Simulation summary

r2SCAN meta-GGA gives Rh15Ir2Pt19 (space group Cm) (near pair) an electronic density of states near the Fermi level (within about 0.4 eV) of 1.477 states/eV per atom and a defect–defect interaction energy (negative if attractive) of -0.087 eV.
TASK gives the (101) surface of Nb2Si (space group I4/mcm) (9.8 Å film) an electronic density of states near the Fermi level (within about 0.2 eV) of 0.667 states/eV per atom.
PBEsol+DMFT gives CoNi3 (space group P-6m2) a max. long-lived d moment (PM state) of 1.010 μB and a largest instantaneous d-electron local moment of 1.683 μB.
r2SCAN meta-GGA gives Ca2Pd6Sn (space group P-3m1) a cell volume per atom of 18.9 Å³/atom.
SevenNet-l3i5 (machine-learned potential) predicts that an Au dopant on a Co site in HfCoSi (space group Pnma) (sublattice concentration 1/8) has a substitution energy E_sub of 1.29 eV.
PBEsol+DMFT gives Ti2V2C3 (space group C2/m) a max. long-lived d moment (PM state) of 0.137 μB, a largest instantaneous d-electron local moment of 1.740 μB and an effective mass enhancement of 1.162.
EAM (force field) gives Co5Al3 (space group Cmmm) a bulk modulus of 133 GPa.
DFT (PBEsol) gives a (11-20)-cut slab of Ba2MgAu6Al (thickness t ≈ 10 Å (ordered-cell indices)) an electronic density of states near the Fermi level (within about 0.2 eV) of 0.413 states/eV per atom.
SevenNet-l3i5+D3(BJ) (machine-learned potential) gives neutral N at an interstitial site in WGeAs (space group C2/m) (36-atom cell, μi = μi(pure element)) a formation enthalpy of 1.57 eV.
r2SCAN meta-GGA gives the (100) surface of CeCu2Si2 (space group I4/mmm) (8.1 Å film) a work function Φ of 3.91 eV.
SG4 predicts that RuPdGa2 (space group Cmmm) has an electronic density of states near the Fermi level (within about 0.4 eV) of 0.292 states/eV per atom.
PET-OMAD-S (machine-learned potential) gives a neutral Zn vacancy (next to 12 Zn) in Zn7Al (space group C2/m) (32-atom cell, Al-rich) a formation enthalpy of 0.41 eV.